Calculated properties

GaAl₄PSb₄ (Imm2) was studied in DFT-PBEsol (remark: without LO-TO splitting), where its maximum zone-center phonon frequency (no LO-TO splitting) equals 410 1/cm.
Within DFT-PBEsol, the point defect Se_P (next to 1 Al and 3 In) in InAl₃P₂As₂ (R3m) (1 in 8) is found to have a theoretical max. energy gap near E_F of 1.199 eV and a theoretical HOMO-LUMO energy gap ΔE_HL of 0.000 eV.